Crystal & Space group & System & Functional & Result & observed \\
\hline
ZrW$_2$VSi$_4$ & C2/m & - & DFT (PBEsol) & density of states within about 0.2 eV of the Fermi level 0.649 states/eV per atom & - \\
Sc$_2$TaCo & Imm2 & +1% biaxial strain in the (010) plane & HSE06 hybrid DFT & density of states within about 0.2 eV of the Fermi level 0.452 states/eV per atom; mean Fermi velocity 4.552 10⁵ m/s; energy relative to the unstrained cell 3.020 meV/atom; mean in-plane stress, positive in tension 2.640 GPa & - \\
CaCrRh$_2$ & P4/mmm & at 3 GPa & HSE06 hybrid DFT & density of states within about 0.2 eV of the Fermi level 0.454 states/eV per atom; spin polarisation near the Fermi level 33.35 %; largest spin moment on one atom 3.013 μB & - \\
Ti$_2$TaW$_6$ & C2/m & - & r2SCAN-L & density of states within about 0.2 eV of the Fermi level 0.854 states/eV per atom & - \\
CuCl$_2$ & - & isolated sheet & DFT-LDA & density of states within about 0.2 eV of the Fermi level 1.038 states/eV per atom; largest spin moment on one atom 0.000 μB & - \\
Nb2CoAl3 & R-3m & - & HSE06 hybrid DFT & density of states within about 0.2 eV of the Fermi level 0.512 states/eV per atom & - \\
Lu2Mo2C3 & C2/m & +0.75% biaxial strain in the (001) plane & DFT-LDA & density of states within about 0.2 eV of the Fermi level 0.325 states/eV per atom & - \\
VMn$_2$Si & P4/mmm & - & WC & density of states within about 0.2 eV of the Fermi level 0.814 states/eV per atom; mean Fermi velocity 2.398 10⁵ m/s; spin polarisation near the Fermi level -52.39 %; largest spin moment on one atom 0.532 μB; magnetocrystalline anisotropy (positive for an easy axis) 0.011 meV/atom; magnetocrystalline anisotropy per volume (positive for an easy axis) 0.163 MJ/m³ & - \\
V$_8$Nb & I4/mmm & - & DFT (PBEsol) & density of states within about 0.2 eV of the Fermi level 1.592 states/eV per atom & - \\
CrPt$_6$In & P4/mmm & - & DFT (PBEsol) & density of states within about 0.2 eV of the Fermi level 1.111 states/eV per atom; spin polarisation near the Fermi level 47.07 %; largest spin moment on one atom 2.446 μB; orbital moment of the most magnetic element 0.134 μB & - \\
TiTaCu$_5$Pt & Pmm2 & - & DFT (PBEsol) & density of states within about 0.2 eV of the Fermi level 0.696 states/eV per atom & - \\
Pd$_6$SbTe$_2$ & I4mm & +1% biaxial strain in the (001) plane & r2SCAN meta-GGA & density of states within about 0.2 eV of the Fermi level 0.464 states/eV per atom; energy relative to the unstrained cell 0.909 meV/atom; mean in-plane stress, positive in tension 0.841 GPa & - \\
HfTaSnSe$_6$ & P3m1 & - & HSE06+D3(BJ) & density of states within about 0.2 eV of the Fermi level 0.147 states/eV per atom & - \\
beta-Cr2N & P-31m & - & r2SCAN+rVV10 & density of states within about 0.2 eV of the Fermi level 0.978 states/eV per atom & - \\
BaNiPb2 & Cmcm & - & DFT (PBEsol) & density of states within about 0.2 eV of the Fermi level 0.683 states/eV per atom; shear modulus (Hill average) 23.25 GPa; Young's modulus (Hill average) 60.79 GPa; Poisson's ratio (Hill average) 0.307; longitudinal speed of sound in a polycrystal 3.004 km/s; transverse speed of sound in a polycrystal 1.584 km/s & - \\
Cr$_3$Ti$_4$ & I4/mmm & - & r2SCAN meta-GGA & density of states within about 0.2 eV of the Fermi level 1.478 states/eV per atom & - \\
Co5Ir & P4/mmm & -1% biaxial strain in the (001) plane & DFT (PBEsol) & density of states within about 0.2 eV of the Fermi level 1.284 states/eV per atom; spin polarisation near the Fermi level -41.92 %; largest spin moment on one atom 1.655 μB; energy relative to the unstrained cell 2.347 meV/atom; mean in-plane stress, positive in tension -3.359 GPa & - \\
NiAu3In & I4mm & at 20 GPa & DFT (PBEsol) & density of states within about 0.2 eV of the Fermi level 0.442 states/eV per atom & - \\
HfMoNb & P4/nmm & - & r2SCAN meta-GGA & density of states within about 0.2 eV of the Fermi level 1.151 states/eV per atom; elastic constant C11 269.0 GPa; elastic constant C12 108.5 GPa; elastic constant C13 109.9 GPa; elastic constant C33 230.8 GPa; elastic constant C44 -6.64 GPa & - \\
AlTaNi$_2$ & P4/mmm & - & LDA (VWN) & density of states within about 0.2 eV of the Fermi level 0.676 states/eV per atom & - \\
Pt$_2$Pd$_2$Co$_5$ & C2/m & - & OFR2 & density of states within about 0.2 eV of the Fermi level 0.908 states/eV per atom; spin polarisation near the Fermi level -66.03 %; largest spin moment on one atom 1.897 μB & - \\
Fe$_3$Co$_3$Pd$_4$ & P3m1 & - & r2SCAN+rVV10 & density of states within about 0.2 eV of the Fermi level 0.824 states/eV per atom; spin polarisation near the Fermi level -59.24 %; largest spin moment on one atom 3.133 μB & - \\
ScAg$_5$As & P4/mmm & - & DFT (PBEsol) & density of states within about 0.2 eV of the Fermi level 0.530 states/eV per atom & - \\
W2N & P42/mnm & - & AM05 & density of states within about 0.2 eV of the Fermi level 0.632 states/eV per atom & - \\
UPt$_2$P$_2$ & P4/nmm & - & LDA+SOC & density of states within about 0.2 eV of the Fermi level 1.516 states/eV per atom; largest spin moment on one atom 1.684 μB; largest orbital moment on one atom, in size 2.951 μB & - \\
Ni$_2$Cu$_3$Ag$_3$Al$_2$ & Pm & - & r2SCAN+rVV10 & density of states within about 0.2 eV of the Fermi level 0.485 states/eV per atom; spin polarisation near the Fermi level -28.65 %; largest spin moment on one atom 0.537 μB & - \\
U$_2$Zr & P6/mmm & - & DFT (PBEsol) & density of states within about 0.2 eV of the Fermi level 2.042 states/eV per atom; mean Fermi velocity 1.954 10⁵ m/s; shear modulus (Hill average) 83.31 GPa; Young's modulus (Hill average) 203.8 GPa; elastic constant C11 229.8 GPa; elastic constant C12 97.87 GPa & - \\
Bi$_2$VAlO$_6$ & P4/mmm & - & DFT (PBEsol) & density of states within about 0.2 eV of the Fermi level 0.327 states/eV per atom; spin polarisation near the Fermi level 62.09 %; largest spin moment on one atom 1.419 μB & - \\
MoCo5 & Cmmm & - & r2SCAN meta-GGA & density of states within about 0.2 eV of the Fermi level 0.926 states/eV per atom; spin polarisation near the Fermi level -40.03 %; largest spin moment on one atom 1.634 μB & - \\
Nb2CoNi3 & Cmmm & - & DFT (PBEsol) & density of states within about 0.2 eV of the Fermi level 1.100 states/eV per atom & - \\
Ta2IrAl5 & C2/m & +3.6% uniaxial strain along [010] & HSE06 hybrid DFT & density of states within about 0.2 eV of the Fermi level 0.418 states/eV per atom; energy relative to the unstrained cell 14.17 meV/atom; uniaxial stress, positive in tension 7.517 GPa & - \\
CoPt & Pnma & - & DFT (PBEsol) & density of states within about 0.2 eV of the Fermi level 0.949 states/eV per atom; spin polarisation near the Fermi level -63.51 %; shear modulus (Hill average) 91.48 GPa; Young's modulus (Hill average) 244.9 GPa; largest spin moment on one atom 1.895 μB; Poisson's ratio (Hill average) 0.338 & CoPt (CuAuI type, P4/mmm): ordered moment 1.6 μB (for Co, atomically ordered); CoPt (phase not stated): Young's modulus 196.13 GPa (tempered after quenching, partly ordered) \\